DFT results

## Cd₅SSeTe₃ (010) [Cm], 6.7 Å film
HISS results
calculated band gap: 2.7 eV